Computed values

alpha-Al$_2$O$_3$ (R$\bar{3}$c), V$_{\mathrm{Al}}$–Si$_{\mathrm{Al}}$ complex, charge -1, spin 1/2, about C1 symmetry, nucleus: Al with 6 O at 1.83 to 1.97 Å, 1.87 Å from the atom with the most spin by PBEsol on HSE06 geometries (remark: the isotropic part lacks core polarization) → isotropic hyperfine parameter a for ²⁷Al -18.6 MHz, axial hyperfine coupling constant b of ²⁷Al with A∥ = a + 2b 0.90 MHz
w-AlN, O$_{\mathrm{N}}$, charge 0, spin 1/2, about Cs symmetry, nucleus: Al with 3 N at 1.88 to 1.94 Å and 1 O at 2.03 Å, with the most spin, mean of 2 alike by r2SCAN on HSE06 geometries (remark: this charge is never the stable one; the isotropic part lacks core polarization) → isotropic hyperfine parameter a for ²⁷Al 194 MHz, axial hyperfine coupling constant b of ²⁷Al with A∥ = a + 2b 16.3 MHz
α-quartz SiO$_2$, As$_{\mathrm{Si}}$–Al$_{\mathrm{Si}}$ complex, charge -1, spin 1/2, about C1 symmetry, nucleus: Al with 4 O at 1.72 to 1.75 Å, part of the defect, 3.15 Å from the atom with the most spin by PBEsol on HSE06 geometries (remark: this charge is never the stable one; the isotropic part lacks core polarization) → isotropic hyperfine parameter a for ²⁷Al -1.19 MHz, axial hyperfine coupling constant b of ²⁷Al with A∥ = a + 2b -0.32 MHz
diamond cubic Si (Fd-3m), Al on Si's site next to Ga on Si's site, charge -1, spin 1/2, about C3v symmetry, nucleus: Al with 3 Si at 2.41 Å and 1 Ga at 2.60 Å, part of the defect, 2.6 Å from the atom with the most spin by r2SCAN on HSE06 geometries (remark: the isotropic part lacks core polarization) → isotropic hyperfine parameter a for ²⁷Al 67.1 MHz, axial hyperfine coupling constant b of ²⁷Al with A∥ = a + 2b 29.4 MHz